{"formula": "LaTaN2S", "sg": "P4mm", "case": "(110) face", "xc": "r2SCAN+D4", "surface energy per unit area [J/m^2]": 1.2}
{"formula": "MgBeSe2", "sg": "Pna21", "xc": "r2SCANh", "calculated minimum direct band gap [eV]": 4.40, "calculated band-gap energy (incl. SOC) [eV]": 4.27, "D_calc [g/cm³]": 3.72, "signed distance to the hull of all other phases (positive above) [meV atom⁻¹]": 40}
{"formula": "Cu3NiO6", "sg": "Ibca", "xc": "r2SCAN+U", "D_calc [g/cm³]": 5.91, "signed distance to the hull of all other phases (positive above) [meV atom⁻¹]": 84, "D(E_F) [per eV per atom]": 0.32}
{"formula": "Ho2Cr2O7", "sg": "I41/a", "xc": "r2SCAN+U", "remark": "4f moments left out", "largest local moment [μ_B]": 1.76, "μ_0M_s [T]": 0.38, "energy gain of the FM state over the most stable alternative spin configuration [meV per magnetic atom]": 17}